First-principles data

ZnS in P6_3mc, intrinsic I_1 fault on the (0001) plane
functional: r²SCAN
normal displacement across the fault (positive for expansion): -0.009 Å
change in electron potential energy across the fault in the direction of the cation face: -0.011 eV

BAs in F-43m, (110) APB, after a lateral shift from the ideal structure, 2% in-plane biaxial compressive strain
functional: r²SCAN
normal displacement across the fault (positive for expansion): 0.008 Å

Zn in P6_3/mmc, twin-like I3 (T2) stacking fault on (0001) planes
functional: r²SCAN
remark: rough
normal displacement across the fault (positive for expansion): 0.14 Å

halfway point of 1/6[11-2] slip on the (111) plane in random fcc Ag0.833Al0.167, no solute redistribution
functional: r²SCAN
remark: rough
rigid-body expansion along the fault-plane normal: 0.06 Å

GaN in P6_3mc, IDB*-type inversion domain boundary on the (10-10) plane, free-electron density of 10×10²⁰ /cm³
functional: r²SCAN
normal displacement across the fault (positive for expansion): 0.046 Å

ZnO in P63mc, I2 stacking fault on (0001), under 3% compressive strain along the plane's normal, counting the work against that constant stress
functional: r²SCAN
normal displacement across the fault (positive for expansion): 0.035 Å
change in electron potential energy across the fault in the direction of the cation face: -0.236 eV

Ru in Fm-3m, intrinsic stacking fault on (111)
functional: r²SCAN
remark: rough
normal displacement across the fault (positive for expansion): -0.10 Å

SiC in P63mc, single Shockley stacking fault (4,2) on (0001), 6H polytype, Zhdanov numbers counted towards the Si face
functional: r²SCAN
normal displacement across the fault (positive for expansion): 0.00 Å
change in electron potential energy across the fault in the direction of the cation face: 0.000 eV

ZnTe in F-43m, (111) coherent twin boundary, rotational twin, free-hole concentration 10×10²⁰ cm⁻³
functional: r²SCAN
normal displacement across the fault (positive for expansion): 0.021 Å

GaSb in F-43m, intrinsic stacking fault (ISF) on (111), free-electron density of 10×10²⁰ /cm³
functional: r²SCAN
normal displacement across the fault (positive for expansion): 0.004 Å

I2 basal stacking fault on (0001) in an hcp Ru0.833Ta0.167 random solid solution, no solute redistribution
functional: r²SCAN
remark: rough
rigid-body expansion along the fault-plane normal: 0.05 Å

AlN in F-43m, inclusion of four hexagonally stacked layers on (111), both faces together
functional: r²SCAN
normal displacement across the fault (positive for expansion): -0.089 Å
change in electron potential energy across the fault in the direction of the cation face: 1.005 eV